Task: estimate the PBE0-D3(BJ) result for the gas-phase reaction LaCp2I → LaCp2 + I.
Answer: interatomic distance from lanthanum to the iodine atom of the leaving ligand in the reactant 3.041 Å, total Mayer-Wiberg bond order to the leaving ligand 0.91, relaxed stretching force constant of the bond being broken 95 N/m, net charge on the dissociating ligand in the undissociated reactant from Bader analysis -0.73 e and bond snapping energy (electronic, unrelaxed fragments) 423 kJ/mol